Computed values

When the (001) face of Nd2Ir (space group #62) (slab: large) is calculated with r²SCAN, the adsorption energy of H by r2SCAN is -0.74 eV, the adsorption energy of CO by r2SCAN is -1.96 eV and the adsorption energy of H less that of CO by r2SCAN is 1.22 eV.
When the (210) face of HfGe (space group #62) is calculated with r²SCAN, the adsorption energy of H by r2SCAN is -0.08 eV.